Calculated properties

At the SevenNet-l3i5 (machine-learned potential) level, YLa5Cl6 in Cm (remark: doubtful: it includes the strain energy of another functional's geometry) shows an YCl–LaCl mixing energy (R-3m endmembers as reference) of 25.70 meV atom⁻¹.